Simulation summary

r2SCAN predicts that ZnHfNbC (P2/m) has a formation energy from the elements of -0.55 eV atom⁻¹.